| Formula | Space group | System | Theory | Remark | Elastic-constant Debye temperature T_D [K] | measured |
|---|---|---|---|---|---|---|
| FeGa | Pm-3m, #221 | - | PBEsol | - | 468.6 | - |
| TiSiN2O | Cc | - | PBE | - | 556.8 | - |
| PdPtBr4 | Pc, #7 | - | PBEsol | - | 114.2 | - |
| NbTaB2 | P4/mmm, #123 | - | PBE | - | 574.9 | - |
| Ge11Si | Cm | - | PBEsol | - | 365.1 | - |
| Na2NiO2 | I4/mmm, #139 | - | MACE-MPA-0 (machine-learned potential) | doubtful: it relaxed to a cell whose proportions differ from the given one's by over 8% | 317.1 | - |
| indium mononitride | F-43m, #216 | - | PBE | - | 360.3 | InN (P63mc): Debye temperature 660 K (calorimetric, fit over narrow temperature range, heat capacity Debye fit) |
| CoGa2 | P4/mmm | - | PBEsol | - | 382.0 | - |
| cubic perovskite KMnF3 | Pm-3m | - | PBEsol | - | 392.0 | Debye temperature 408.7 K (cubic perovskite, 298 K, from elastic constants, from room-temperature elastic constants, Hill average, ultrasonic pulse) |
| GaSb | F-43m | on the lattice of InSb | PBE | - | 206.1 | unstrained GaSb (ZnS type, F-43m): Debye temperature 270 K |
| In4GaP2Sb3 | R3m, #160 | - | PBE+D3(BJ) | doubtful | 202.9 | - |
| SiGe | Imm2, #44 | - | MACE-MPA-0 (machine-learned potential) | - | 311.2 | - |
| In4AlSb5 | Imm2 | - | PET-OMAD-S (machine-learned potential) | - | 202.3 | - |
| Ga3PAs2 | Imm2, #44 | - | PET-MAD-S 1.6 (machine-learned potential) | - | 347.9 | - |
| TlAl2P3 | I-4m2, #119 | - | LDA | - | 357.6 | - |
| HAlO2 | Pmn21 | - | PBE | - | 1041 | - |